Calculated properties

Crystal  Symmetry  Functional  Remark  Result
HfTi2Ni2Pd2As4  Pm  r²SCAN  -  average volume per atom 16 Å3/atom
Rb2WOCl5  I4mm  r2SCAN+U+rVV10  -  net magnetization 0.0 Bohr magnetons per atom
C3H8ON2  P2_12_12  r2SCAN+rVV10  -  2p-projected electron count per N site in the occupied bands 3.8; occupied N 2p band centre relative to the VBM -4.83 eV
Al3CuRh2Zr2Hf  Amm2  r²SCAN  -  ⟨q_Bader⟩(Hf) 1.60 e; ⟨q_Bader⟩(Zr) 1.57 e; ⟨q_Bader⟩(Rh) -2.42 e; ⟨q_Bader⟩(Cu) -2.57 e; ⟨q_Bader⟩(Al) 0.89 e
Cr(NH3)4(OH)Cl2·2H2O  P-1  r2SCAN+U+rVV10  -  energy above the hull (EAH) 6 meV atom⁻¹; calculated density 1.74 g/cc
ordered In0.5Ga0.5F2  C2/m  r²SCAN  -  calculated density 4.97 g/cc
Ba2RbIO6  R-3  r²SCAN  -  NN I–O separation 1.89 Å; NN Rb–O separation 2.68 Å; NN Ba–O separation 2.69 Å
TiFeCo2Ir2Al2  P-4m2  r²SCAN  metallic, and in good metals electrons carry most of the heat  Pugh's ductility index (B/G) 2.01; longitudinal elastic wave velocity (vl) 5.79 km/s; speed of sound (transverse waves) 3.17 km/s; vm 3.53 km/s; Debye temperature 446 K; glass limit of κ_lat 1.2 W/mK
HgPb2I4  R-3m  r2SCAN+rVV10 shifted to the HSE06 gap  -  calculated absorption onset relative to the band gap 0.34 eV; absorption threshold for vertical transitions at α = 10 μm⁻¹ 3.24 eV; 589 nm absorption coefficient due to k-conserving transitions 0.00 per μm; ideal solar conversion efficiency of a 0.5 micron thick PV cell without phonon-assisted absorption 7.9 %
Ta4YC4  I4/m  r²SCAN  -  4d-projected electron count per Y site in the occupied bands 2.2; 5d-projected electron count per Ta site in the occupied bands 3.7; 2p-projected electron count per C site in the occupied bands 3.3; occupied C 2p band centre relative to EF -4.69 eV
C8H13NO6  P21  HSE06  -  calculated electronic band gap 4.3 eV
Ni5Rh2Ir  I4/mmm  r²SCAN  -  Rh spin moment magnitude (with SOC) 0.69 μ_B; Ir spin moment magnitude (with SOC) 0.50 μ_B; net spin magnetic moment including spin–orbit interaction 5.73 μB per formula unit